Calculated properties

DFT (r2SCAN) predicts that the (0001) surface of LaPd2Ga3 [P6/mmm] (ending in half a plane of Ga over LaPd2) has a work function of 4.54 eV. DFT (r2SCAN) gives the (101) surface plane of LaMg4Pd [Pmma, orthorhombic] (top layer Mg, then La) a work function of 3.17 eV. DFT (r2SCAN) predicts that the (100) surface plane of Sn3Ge [P-4m2, tetragonal] (top layer 2 Sn, then SnGe) has a work function of 4.42 eV. DFT (r2SCAN) predicts that the (10-10) surface plane of NbMnGe [P-62m, hexagonal] (top layer Mn, then Ge) has a work function of 3.99 eV. DFT (r2SCAN) gives the (001) surface of La2IrPd3Ga4 [P-4m2] (ending in La over Ga) a work function of 2.03 eV. DFT (r2SCAN) predicts that the (10-11) surface of Mn3Al9Si [P63/mmc] (ending in Si over Al) has a work function of 4.64 eV. DFT (r2SCAN) gives the (001) surface plane of YHfRu2 [P4/mmm, tetragonal] (top layer Y, then Ru) a work function of 3.27 eV. DFT (r2SCAN) gives the (010) surface plane of CuPt2S4 [P2/m, monoclinic] (top layer Pt, then 2 S) a work function of 5.28 eV. DFT (r2SCAN) gives the (0001) surface plane of Mn2Co4GaSi [R-3m, rhombohedral] (top layer half a layer of Ga, then Co) a work function of 4.57 eV. DFT (r2SCAN) predicts that the (01-12) surface plane of Sc8CN3 [R-3m, rhombohedral] (top layer Sc4N2, then Sc4CN) has a work function of 2.67 eV. DFT (r2SCAN) gives the (101) surface of Ti2Cu [I4/mmm] (ending in Ti over Ti) a work function of 3.75 eV. DFT (r2SCAN) gives the (001) surface plane of Ta3W [Cmmm, orthorhombic] (top layer Ta, then Ta and W) a work function of 4.97 eV. DFT (r2SCAN) predicts that the (0001) surface plane of La3YAl8 [P3m1, trigonal] (top layer Al, then La) has a work function of 3.01 eV. DFT (r2SCAN) predicts that the (100) surface plane of WMo2Al [Ama2, orthorhombic] (top layer half a layer of Mo, then WMoAl) has a work function of 4.34 eV. DFT (r2SCAN) predicts that the (20-21) surface plane of ScRh6P4 [P-6, hexagonal] (top layer P, then Rh) has a work function of 4.65 eV. DFT (r2SCAN) gives the (101) surface plane of HfTi2Pd4Sb4 [I-42m, tetragonal] (top layer half a layer of Sb, then Pd) a work function of 4.36 eV. DFT (r2SCAN) gives the (010) surface plane of Y2Co2In [Cmmm, orthorhombic] (top layer Y, then Co) a work function of 3.03 eV. DFT (r2SCAN) gives the (101) surface plane of ScPd5S [P4/mmm, tetragonal] (top layer Pd, then Pd and ScS) a work function of 4.29 eV. DFT (r2SCAN) gives the (111) surface plane of half-Heusler YNiSb (top layer Sb, then Ni) a work function of 5.08 eV. DFT (r2SCAN) gives the (10-11) surface plane of Ni3(O2)4 [R-3, rhombohedral] (top layer 2 O, then 2 Ni) a work function of 5.46 eV. DFT (r2SCAN) predicts that the (10-10) surface of YCuSi [P63/mmc] (ending in 2 Y over CuSi) has a work function of 2.73 eV. DFT (r2SCAN) gives the (001) surface plane of TaCrP [Pnma, orthorhombic] (top layer Cr, then P) a work function of 4.19 eV. DFT (r2SCAN) gives the (0001) surface of MgAl2Si2 [P-3m1] (ending in half a plane of Mg over Si) a work function of 2.95 eV. DFT (r2SCAN) gives the (001) surface plane of Sc6Zn5Sn [Cmmm, orthorhombic] (top layer 3 Sc, then 3 Zn) a work function of 3.21 eV. DFT (r2SCAN) predicts that the (110) surface plane of Remeika phase La3Ru4Sn13 (top layer half a layer of Ru2Sn, then 3 Sn) has a work function of 4.11 eV. DFT (r2SCAN) gives the (10-12) surface plane of YZnAl [P6_3/mmc, hexagonal] (top layer ZnAl, then 2 Y) a work function of 3.45 eV. DFT (r2SCAN) gives the (210) surface plane of Cu3N [Pm-3m, cubic] (top layer Cu, then Cu2N) a work function of 4.87 eV. In the lab, Cu3N (Pm-3m) shows a work function of 5.06 eV. r2SCAN+rVV10 predicts that the (111) surface plane of InTe-II (top layer half a layer of In, then Te) has a work function of 4.13 eV. DFT (r2SCAN) predicts that the (0001) surface plane of GeP3 [R-3m, rhombohedral] (top layer Ge, then 3 P) has a work function of 5.09 eV. DFT (r2SCAN) gives the (111) surface plane of Heusler Co2HfGa (top layer half a layer of Hf, then Co) a work function of 3.19 eV. DFT (r2SCAN) predicts that the (001) surface plane of WMoNiB2 [Imm2, orthorhombic] (top layer NiB2, then W) has a work function of 5.18 eV. DFT (r2SCAN) predicts that the (100) surface plane of La2MgPt4Si3 [P-4m2, tetragonal] (top layer LaPt2Si2, then LaMgPt2Si) has a work function of 3.91 eV.